Simulation summary

| Crystal | Symmetry | Theory | D(E) averaged from about 0.4 eV below to about 0.4 eV above E_F [states/eV per atom] |
|---|---|---|---|
| Ti₃AgS₃ (titanium silver sulfide) | P6₃/mmc | LDA | 0.884 |